formula & symmetry & theory & electron density-of-states effective mass [m_0] & conduction-band effective DOS at 300 K [cm^-3] & energy separation to the next conduction band [eV] & hole effective mass m$_p$* [m_0] & hole density-of-states effective mass [m_0] & effective DOS N$_v$ (T = 300 K) [cm^-3] \\
\hline
monoclinic YAgSnTe$_3$ & P2$_1$/m & r2SCAN+rVV10 & 0.85 & 2e+19 & 0.00 & 0.51 & 2.1 & 7.5e+19 \\